DFT results

The C–vacancy complex (C(N)–v(O)) in sinoite (Si2N2O) (charge state -1) was studied in DFT (r2SCAN) (remark: such values missed their lab check), where its N 1s initial-state CLS (binding-energy scale, perfect-crystal reference) of one atom at a distance of 2.4 Å from the defect centre equals -0.72 eV, its N 1s initial-state CLS (binding-energy scale, perfect-crystal reference) of one atom at a distance of 2.5 Å from the defect centre equals -0.70 eV, its N 1s initial-state CLS (binding-energy scale, perfect-crystal reference) of one atom at a distance of 3.0 Å from the defect centre equals -0.86 eV, its N 1s initial-state CLS (binding-energy scale, perfect-crystal reference) of one atom at a distance of 3.2 Å from the defect centre equals -0.88 eV, its N 1s initial-state CLS (binding-energy scale, perfect-crystal reference) of one atom at a distance of 3.4 Å from the defect centre equals -0.91 eV and its initial-state N 1s ΔBE referenced to the defect-free host (1 atom, distance to defect center 3.5 Å, algebraic minimum over 2 nonequivalent sites at that distance) equals -0.90 eV.

Within DFT (r2SCAN), As on N's site next to a vacancy of N in wurtzite GaN (space group P63mc) (charge +1) (remark: such values missed their lab check) is found to have a ΔE_B(N 1s) relative to the perfect crystal (initial state, mean of 2 atoms 2.8 Å from the defect centre) of 0.34 eV, an initial-state N 1s ΔBE referenced to the defect-free host (1 atom, distance to defect center 3.5 Å, algebraic minimum over 2 nonequivalent sites at that distance) of 0.64 eV, a N 1s BE(defective) − BE(pristine), initial state only, single atom, higher-valued of 2 kinds of site at 3.5 Å from the defect centre of 0.71 eV, a N 1s initial-state CLS (binding-energy scale, perfect-crystal reference) of one atom at a distance of 4.1 Å from the defect centre of 0.60 eV, an initial-state N 1s ΔBE referenced to the defect-free host (1 atom, distance to defect center 4.2 Å, algebraic minimum over 2 nonequivalent sites at that distance) of 0.36 eV and a N 1s BE(defective) − BE(pristine), initial state only, single atom, higher-valued of 2 kinds of site at 4.2 Å from the defect centre of 0.60 eV.

Within DFT (r2SCAN), the O–Si complex (O(N)–Si(N)) in β-Si3N4 (N site (3 × Si, 1.73–1.74 Å), q = -2) (remark: such values missed their lab check) is found to have an initial-state N 1s ΔBE referenced to the defect-free host (1 atom, distance to defect center 2.6 Å, algebraic minimum over 2 nonequivalent sites at that distance) of -1.29 eV, a N 1s BE(defective) − BE(pristine), initial state only, single atom, higher-valued of 2 kinds of site at 2.6 Å from the defect centre of -1.20 eV, a N 1s initial-state CLS (binding-energy scale, perfect-crystal reference) of one atom at a distance of 2.8 Å from the defect centre of -1.61 eV, an initial-state N 1s ΔBE referenced to the defect-free host (1 atom, distance to defect center 3.6 Å, algebraic minimum over 2 nonequivalent sites at that distance) of -1.65 eV, a N 1s BE(defective) − BE(pristine), initial state only, single atom, higher-valued of 2 kinds of site at 3.6 Å from the defect centre of -0.84 eV and an initial-state N 1s ΔBE referenced to the defect-free host (1 atom, distance to defect center 4.0 Å, algebraic minimum over 2 nonequivalent sites at that distance) of -1.02 eV.

Within DFT (r2SCAN), Ti on B's site in BN (space group F-43m) (charge +1) (remark: such values missed their lab check) is found to have a ΔE_B(N 1s) relative to the perfect crystal (initial state, mean of 4 atoms 1.8 Å from the defect centre) of 0.53 eV and a N 1s initial-state CLS (binding-energy scale, perfect-crystal reference) of one atom at a distance of 3.0 Å from the defect centre of 0.76 eV.

The C–H complex (C(N)–H(i)) in AlN (charge state 0) was studied in DFT (r2SCAN) (remark: such values missed their lab check), where its ΔE_B(N 1s) relative to the perfect crystal (initial state, mean of 2 atoms 2.6 Å from the defect centre) equals 0.04 eV, its ΔE_B(N 1s) relative to the perfect crystal (initial state, mean of 2 atoms 2.8 Å from the defect centre) equals -0.05 eV, its N 1s initial-state CLS (binding-energy scale, perfect-crystal reference) of one atom at a distance of 3.2 Å from the defect centre equals -0.02 eV, its N 1s initial-state CLS (binding-energy scale, perfect-crystal reference) of one atom at a distance of 3.4 Å from the defect centre equals -0.05 eV and its N 1s initial-state CLS (binding-energy scale, perfect-crystal reference) of one atom at a distance of 3.6 Å from the defect centre equals 0.01 eV.